1. K(NH3)BH4 (space group R3m): DFT-PBE formation enthalpy -0.3 eV per atom
2. triclinic Ga2S3O10F2 (space group No. 1): r²SCAN+rVV10 K0 35 GPa